TPSS predicts that MoNbTi2N4 (P3m1) has an average DOS within approximately ±0.2 eV of the Fermi level of 0.641 states/eV per atom.